First-principles data

With LDA (VWN), we obtain for tetragonal InGa2 in I4/mmm, #139 (+2% (001) biaxial strain) a calculated band gap of 0.0 eV.
With PET-OMat-S (machine-learned potential), we obtain for cubic MgErNi4 in F-43m, #216 a bulk modulus K of 129 GPa.
With HSE06, we obtain for Pb3ZrTi2O9 in P4/mmm (at 6 GPa) a calculated band gap of 2.7 eV.
With optB88-vdW, we obtain for triclinic C6H10Cl4N4Ni in P-1, #2 a calculated band gap of 0.7 eV.
Calculations on Sc5Cu4Al in P4/mmm (+1.5% uniaxial strain along [100]) with r2SCAN+D3(BJ)-ATM yield an electronic density of states near the Fermi level (within about 0.2 eV) of 0.656 states/eV per atom.
With PBEsol, we obtain for tetragonal Ba2ZrSnO6 in P4/mmm, #123 (remark: without LO-TO splitting) a highest Γ-point phonon frequency of 714 cm-1.
With PBEsol, we obtain for double perovskite Sr2AlSbO6 a calculated minimum direct band gap of 2.180 eV.
Calculations on CsMg2Zn2As3 in Pmmm with r2SCAN yield a calculated density of 4.454 g cm⁻³, an average distance from each atom to its closest neighbor of 2.713 Å, a cell length a of 4.209 Å, a b of 4.410 Å, a lattice parameter c of 10.79 Å and a mean bond length between the Zn site and its 4 nearest neighbours of 2.634 Å.
Calculations on orthorhombic MgPbS2 in Pmc21, #26 with PBEsol yield a conduction-band effective mass of 0.57 m_0.
Calculations on tetragonal Sc2Ru4GaZn in P4/mmm, #123 with r2SCAN yield a calculated band gap of 0.0 eV.
Calculations on hexagonal Hf4CdC2As in P-6m2, #187 with MACE-MPA-0 (machine-learned potential) yield a ΔHf of -0.8 eV/atom.
With r2SCAN, we obtain for triclinic ZnInGaSe3Te in P1, #1 (P1 atomic arrangement with 67% mixed pairs) a ΔHf of -0.7 eV/atom.